DFT results

At the PBEsol level, a (11-20) slab of MgAlB4 in #191 (4.5 Å thick layer) shows an electronic density of states near the Fermi level (within about 0.2 eV) of 0.291 states/eV per atom.